First-principles data

r2SCAN+rVV10 run on Hg2TcI8 [C2/m] finished: mean atoms-in-molecules (AIM) basin volume for Hg = 27.0 Å³, mean atoms-in-molecules (AIM) basin volume for Tc = 16.1 Å³, mean atoms-in-molecules (AIM) basin volume for I = 44.2 Å³
DFT-r2SCAN run on Mg3Rh4Ga [R-3m] finished: Vzz(Ga) = -1.09 ×10²¹ V/m², EFG asymmetry (Ga) = 0.00, Ga quadrupolar coupling constant CQ (absolute value) = 4.51 MHz, highest zero-field quadrupole resonance frequency of the Ga nuclei = 2.26 MHz
r2SCAN+U run on SrZnCr(PO4)2 [No. 2] finished: stiffness coefficient c44 = 58.2 GPa, stiffness coefficient c55 = 43.2 GPa, stiffness coefficient c66 = 50.5 GPa, stiffness coefficient c14 = 14.0 GPa, stiffness coefficient c15 = 27.8 GPa, stiffness coefficient c16 = 10.1 GPa
DFT-r2SCAN run on K2Na(O2)4 [No. 2] finished: formation enthalpy = -0.8 eV/atom
DFT-r2SCAN run on Ta6V7 [No. 166] (remark: metallic, and in good metals electrons carry most of the heat) finished: K/μ = 3.80, longitudinal speed of sound = 4.88 km s⁻¹, vt = 2.15 km s⁻¹, mean sound velocity vm = 2.43 km s⁻¹, T_Debye = 289 K, minimum lattice contribution to the thermal conductivity = 0.82 W/mK
r2SCAN+rVV10 run on Ca4P [No. 221] finished: average Bader charge of Ca = 0.59 e, average Bader charge of P = -2.34 e
DFT-r2SCAN run on V2CoGe [No. 11] finished: Vzz(Co) = -2.96 ×10²¹ V/m², EFG asymmetry (Co) = 0.71, Co quadrupolar coupling constant CQ (absolute value) = 30.1 MHz, highest zero-field quadrupole resonance frequency of the Co nuclei = 6.10 MHz, Vzz(Ge) = 4.50 ×10²¹ V/m², EFG asymmetry (Ge) = 0.43
r2SCAN+U+rVV10 run on Mn3FeO8 [R-3m] finished: rate of change of the band gap with pressure = -5.3 meV/GPa, calculated volume deformation potential of the band gap aV = 0.25 eV, calculated V(∂Eg^dir/∂V) = 1.73 eV, d ln μ/d ln V of the magnetic moment μ = 0.13, bulk modulus under hydrostatic loading = 46.1 GPa
DFT-r2SCAN run on CaRh2Si [P63/mmc] finished: mean atomic volume = 17 Å³ per atom
r2SCAN+rVV10 run on Cs2CdI2Cl2 [No. 139] finished: Vzz(I) = 28.7 ×10²¹ V/m², EFG asymmetry (I) = 0.00, I quadrupolar coupling constant CQ (absolute value) = 478 MHz, highest zero-field quadrupole resonance frequency of the I nuclei = 143 MHz, Vzz(Cl) = 10.9 ×10²¹ V/m², EFG asymmetry (Cl) = 0.17
DFT-r2SCAN run on Sc5CoIn2 [No. 55] finished: paramagnetic Curie–Weiss temperature = 219 K
DFT-r2SCAN run on Sr2PtGa4Sn2 [No. 139] finished: bare conduction-electron plasma energy Ep = 4.21 eV, minimum principal-axis bare plasma energy ħω_p,min = 4.15 eV, lowest plasmon energy = 13.02 eV, localized surface plasmon resonance quality factor −ε1/ε2 at 633 nm = 0.14, solar absorptivity of the opaque material = 38 %, light transmittance τv of a 10 nm layer = 19 %
DFT-r2SCAN run on Sr2Mg15Zn2 [No. 166] finished: plasma frequency ωp = 3.79 eV, RMS Fermi velocity = 5.45 ×10⁵ m/s, product of resistivity and mean free path = 20.1 ×10⁻¹⁶ Ω m², lowest Drude plasma frequency = 3.49 eV, maximum plasma frequency = 4.33 eV, product of resistivity and electron mean free path along the most favourable axis = 15.6 ×10⁻¹⁶ Ω m²
DFT-r2SCAN run on La3Au8Ga3 [No. 12] finished: mean atomic volume = 21 Å³ per atom
DFT-r2SCAN run on YPdSi3 [P2/m] finished: DOS(EF) = 0.21 per eV per atom
r2SCAN+U run on BaPuBr6 [No. 148] finished: calculated min. direct gap = 1.30 eV, calculated band gap including spin-orbit coupling = 1.31 eV